1. hydroxylated α-cristobalite SiO2(101) (single silanols, 4.9 OH/nm²), band of the Si-O stretch of OH bonded to Si and Zn (one mode per cell) at the reacting site after the step Zn-O-H* + Hf(NMe2)4 → Zn-O-Hf(NMe2)3* + HNMe2 (earlier: ZnMe2 binds at O-H and loses Me as CH4, then H2O replaces the grafted group's Me with OH, releasing CH4), in-plane cell area of 1.6 nm²: PBEsol (remark: not checked against measurements; the product may have lower forms; rough, from few k-points) infrared intensity (per cell, summed over both in-plane directions) 190 km/mol
2. Si(100)-(2×1) surface made up of H–Si–Si–OH dimers with all OH groups on one side of the row, band of the bend of OH bonded to Si (mixed with the Si-O stretch of OH bonded to Si; motion of the slab's own bonds; 4 modes per cell), in-plane cell area of 1.2 nm²: rev-vdW-DF2 (remark: not checked against measurements) infrared intensity (per cell, field normal to the surface) 79 km/mol
3. β-Si3N4(0001) with 6.0 NH2 and 6.0 NH per nm², band of the N-H stretch of hydrogen-bonded NH bonded to two Si (the higher in wavenumber of 2 such; one mode per cell) at the reacting site after the step N-H* + SiCl4 → N-SiCl3* + HCl, 1.5 nm² cell: r²SCAN+rVV10 (remark: not checked against measurements; the product may have lower forms) infrared intensity (per cell, field normal to the surface) 16 km/mol